First-principles data

[DFT-r2SCAN] matlockite-type SrFCl (P4/nmm): calculated E_gap = 6.49 eV
[GFN1-xTB (tight binding)] ordered Si0.5Ge0.5 (Pmma, No. 51), +1.2% biaxial strain in the (100) plane: elastic strain energy = 3.108 meV atom⁻¹, average in-plane stress (σxx + σyy)/2 (tensile > 0) = 1.756 GPa
[DFT-PBE] InGaPAs (P3m1), +1.8% shear strain between [1-100] and [11-20]: ⟨dNN⟩ = 2.504 Å, d_min(P–first shell) = 2.473 Å, first-shell P bond distance (max.) = 2.583 Å
[HSE06@PBE] PbCdS2 (R-3m, No. 166): calculated direct gap Eg,dir = 1.682 eV
[MACE-MPA-0 (machine-learned potential)] ordered Cd0.5Hg0.5S0.5Se0.5 (P3m1, No. 156), +1% biaxial strain in the (0001) plane: elastic strain energy = 1.286 meV atom⁻¹, average in-plane stress (σxx + σyy)/2 (tensile > 0) = 0.715 GPa
[CHGNet 0.3.0 (machine-learned potential)] TaW (Cmmm, No. 65), -3.6% biaxial strain in the (100) plane: elastic strain energy = 22.82 meV atom⁻¹, average in-plane stress (σxx + σyy)/2 (tensile > 0) = -5.130 GPa
[GW (G0W0@PBE)] rhombohedral potassium niobate, -0.5% uniaxial strain along [11-20]: calculated E_gap = 3.71 eV
[DFT-PBE] Rb6KMnAs4 (Pmn21, No. 31): largest on-site spin moment = 2.570 μB
[DFT-r2SCAN] CoNi2Si6 (I4/mmm), -0.5% biaxial strain in the (110) plane: average DOS within approximately ±0.2 eV of the Fermi level = 0.138 states/eV per atom
[SevenNet-0+D3(BJ) (machine-learned potential)] ScGaAlInO6 (R3), -1.5% uniaxial strain along [0001]: average volume per atom = 10.6 A^3/atom
[DFT-PBEsol] HgSnCO (R3m, No. 160), +3.6% shear strain between [1-100] and [0001]: calculated E_gap = 0.00 eV
[DFT (LDA)] LiBSe2 (P3m1, No. 156), -1.5% biaxial strain in the (0001) plane (remark: without LO-TO splitting): highest-frequency Γ mode without LO–TO splitting = 801 cm^-1
[DFT-PBE] ordered Sn0.8Ge0.2S0.6Te0.4 (R3m, No. 160), -0.5% biaxial strain in the (0001) plane: a-axis lattice constant = 4.205 Å, unit cell dimension c = 53.02 Å, density ρ = 5.515 g/cm³, ⟨dNN⟩ = 2.888 Å, d_min(S–first shell) = 2.716 Å, first-shell S bond distance (max.) = 3.080 Å
[DFT-PBEsol] Ti7NiSi8 (Pm, No. 6): a-axis lattice constant = 6.320 Å, lattice parameter b = 3.629 Å, unit cell dimension c = 9.936 Å, density ρ = 4.509 g/cm³, ⟨dNN⟩ = 2.445 Å, angle β between the conventional lattice vectors a and c = 92.20 °
[DFT-PBEsol] VCoSi (F-43m), +2% biaxial strain in the (001) plane (remark: doubtful): mean electronic dielectric constant ε∞ = 28.31, directionally averaged long-wavelength refractive index = 5.321
[MACE-MPA-0+D3(BJ) (machine-learned potential)] HfSSe (P2/m, No. 10), +3% biaxial strain in the (100) plane: elastic strain energy = 17.66 meV atom⁻¹, average in-plane stress (σxx + σyy)/2 (tensile > 0) = 3.893 GPa